- dehydrated a-SiO2 (1.4 free OH nm⁻², strained and exposed Si), reaction Si2H6 → SiH2(SiH3)* + H* (opening one of the surface's Si-O bonds), 1.45 nm² supercell: r2SCAN+rVV10 (remark: one patch of a glass that a learned potential made; the slab has a lower form) Bader charge of the reacting O atom at the transition state -1.67 e, Bader charge of the reacting H atom at the transition state -0.76 e